First-principles data

* La2O6RuSc (space group No. 123), at 6 GPa: PBEsol density of states N(E) averaged over approximately EF ± 0.2 eV 0.341 states/eV per atom, degree of spin polarisation around EF -16.34 %
* CuGaSe2 (space group No. 123): PBE density of states N(E) averaged over approximately EF ± 0.2 eV 0.403 states/eV per atom, mean Fermi velocity ⟨vF⟩ 7.541 10⁵ m/s
* NbPdSi2 (space group No. 11), at 6 GPa: WC density of states N(E) averaged over approximately EF ± 0.2 eV 0.390 states/eV per atom
* Al3Cu2 (space group No. 166): PBE density of states N(E) averaged over approximately EF ± 0.2 eV 0.318 states/eV per atom
* NbW (space group No. 74): r2SCAN density of states N(E) averaged over approximately EF ± 0.2 eV 0.598 states/eV per atom, mean Fermi velocity ⟨vF⟩ 6.781 10⁵ m/s
* MnS (space group P63/mmc), at 2 GPa: rSCAN density of states N(E) averaged over approximately EF ± 0.2 eV 0.591 states/eV per atom, degree of spin polarisation around EF -26.44 %, maximum site-projected spin moment 2.299 μB [experiment: MnS (α, Fm-3m) at ambient pressure: ordered moment 5 μB (for Mn, low temperature, neutron diffraction)]
* MoW4 (space group No. 166): LDA density of states N(E) averaged over approximately EF ± 0.2 eV 0.512 states/eV per atom
* hexagonal B2Hf, +0.8% biaxial strain in the (0001) plane: PBEsol density of states N(E) averaged over approximately EF ± 0.2 eV 0.103 states/eV per atom, strain energy per atom 2.341 meV atom⁻¹, avg. in-plane stress (+ = tension) 4.772 GPa
* CoZnOTe (space group R3m), +0.5% biaxial strain in the (0001) plane: optB86b-vdW density of states N(E) averaged over approximately EF ± 0.2 eV 0.512 states/eV per atom, mean Fermi velocity ⟨vF⟩ 2.337 10⁵ m/s
* Sn2C3Si3 (space group P3m1), at 2 GPa: optB86b-vdW density of states N(E) averaged over approximately EF ± 0.2 eV 0.084 states/eV per atom
* AuGe2Pd (space group No. 31): SCAN density of states N(E) averaged over approximately EF ± 0.2 eV 0.347 states/eV per atom
* SiTi (space group No. 65), -1.2% biaxial strain in the (100) plane: PBE density of states N(E) averaged over approximately EF ± 0.2 eV 0.558 states/eV per atom, strain energy per atom 2.532 meV atom⁻¹, avg. in-plane stress (+ = tension) -2.300 GPa
* ReTe4Ti (space group No. 187), at 2 GPa: LDA density of states N(E) averaged over approximately EF ± 0.2 eV 0.761 states/eV per atom
* FeO6Sr2Ta (space group No. 123), +1.5% uniaxial strain along [100]: SCAN density of states N(E) averaged over approximately EF ± 0.2 eV 0.138 states/eV per atom, degree of spin polarisation around EF -65.02 %, maximum site-projected spin moment 4.007 μB
* Mo: PBE density of states N(E) averaged over approximately EF ± 0.2 eV 0.642 states/eV per atom, mean Fermi velocity ⟨vF⟩ 7.876 10⁵ m/s, G_Hill 120.1 GPa, VRH Young's modulus 311.9 GPa, c11 462.9 GPa, c12 156.7 GPa [experiment: shear modulus 119.64 GPa (polycrystal, 298 K), Young's modulus 325 GPa (293 K), C11 455 GPa (single crystal), C12 176 GPa (single crystal, 293 K, ultrasonic)]
* N2TiW (space group No. 187), +2% biaxial strain in the (0001) plane, other dimensions held: PBEsol+SOC (remark: doubtful: the average over energy may be far from the value at the Fermi level itself, and can even change the other way) density of states N(E) averaged over approximately EF ± 0.2 eV 0.500 states/eV per atom
* NaPt3Al (space group P6/mmm), +2% uniaxial strain along [0001]: TPSS density of states N(E) averaged over approximately EF ± 0.2 eV 0.337 states/eV per atom
* ZrCuPb2 (space group P4/nmm): PBE density of states N(E) averaged over approximately EF ± 0.2 eV 0.526 states/eV per atom
* Fe2MnNi3 (space group No. 123), -0.5% biaxial strain in the (001) plane: LDA density of states N(E) averaged over approximately EF ± 0.2 eV 1.079 states/eV per atom, degree of spin polarisation around EF -15.47 %, maximum site-projected spin moment 2.268 μB, avg. in-plane stress (+ = tension) -2.591 GPa
* CCu2OV6 (space group No. 123), +3% biaxial strain in the (001) plane: PBE density of states N(E) averaged over approximately EF ± 0.2 eV 1.084 states/eV per atom, avg. in-plane stress (+ = tension) 9.273 GPa
* InLi2SbZn2 (space group No. 160): vdW-DF density of states N(E) averaged over approximately EF ± 0.2 eV 0.282 states/eV per atom
* rock-salt LaTe (space group Fm-3m): PBE+D3 density of states N(E) averaged over approximately EF ± 0.2 eV 0.701 states/eV per atom, mean Fermi velocity ⟨vF⟩ 6.359 10⁵ m/s, intraband plasma frequency ωp (isotropic average) 4.904 eV, product of resistivity and electron mean free path, averaged over directions 13.89 10⁻¹⁶ Ω m²
* LaO6RbRu2 (space group No. 123), on the lattice of KLaRu2O6: LDA density of states N(E) averaged over approximately EF ± 0.2 eV 0.737 states/eV per atom, maximum site-projected spin moment 0.000 μB
* AlSb, two-dimensional crystal, -0.75% uniaxial strain in its plane, at right angles to a shortest lattice vector: LDA (VWN) density of states N(E) averaged over approximately EF ± 0.2 eV 0.480 states/eV per atom
* AgAu (space group No. 187): MS2 (remark: doubtful) density of states N(E) averaged over approximately EF ± 0.2 eV 0.296 states/eV per atom, energy relative to the CuPt-type phase 12.96 meV atom⁻¹
* B2 BeNi, -0.8% biaxial strain in the (001) plane: PBE density of states N(E) averaged over approximately EF ± 0.2 eV 0.467 states/eV per atom, mean Fermi velocity ⟨vF⟩ 4.664 10⁵ m/s, strain energy per atom 0.401 meV atom⁻¹, avg. in-plane stress (+ = tension) -0.962 GPa
* AuCd4Rh (space group No. 97): PBEsol density of states N(E) averaged over approximately EF ± 0.2 eV 0.219 states/eV per atom
* CoIrRu2 (space group No. 187): PBEsol density of states N(E) averaged over approximately EF ± 0.2 eV 0.953 states/eV per atom, degree of spin polarisation around EF 1.61 %, maximum site-projected spin moment 1.093 μB, intraband plasma frequency ωp (isotropic average) 6.754 eV, ħω_p,ab 7.152 eV, c-axis Drude plasma frequency 5.875 eV
* Al2AsB2Sb3 (space group No. 160): TPSS density of states N(E) averaged over approximately EF ± 0.2 eV 0.082 states/eV per atom
* monoclinic BaBiO3 (space group No. 12): LDA density of states N(E) averaged over approximately EF ± 0.2 eV 0.070 states/eV per atom
* NbZr5 (space group No. 25): PBE density of states N(E) averaged over approximately EF ± 0.2 eV 1.134 states/eV per atom
* AsIW (space group No. 187), at 1 GPa: revPBE density of states N(E) averaged over approximately EF ± 0.2 eV 0.740 states/eV per atom